When the recoil ejection of AlF2 from the surface of α-Al2O3(0001) fluorinated with 5.1 nm⁻² terminal F and 5.1 nm⁻² bridging F (kick along the outward normal to the group AlF2 as a whole with ligands that it shared with its neighbours, which has 2 Al-O and 2 F-Al bonds to the surface and whose Al lies 1.61 Å below the highest atom, 1.37 nm² cell at 0 K, one trajectory after a recoil of 14.82 eV) is calculated with r²SCAN molecular dynamics, the Δz(AlF2, t = 8.11 fs) is 0.53 Å, the Δz(AlF2, t = 16.72 fs) is 1.02 Å, the Δz(AlF2, t = 27.32 fs) is 1.54 Å, the Δz(AlF2, t = 40.53 fs) is 2.06 Å, the Δz(AlF2, t = 54.21 fs) is 2.52 Å and the Δz(AlF2, t = 72.61 fs) is 3.03 Å.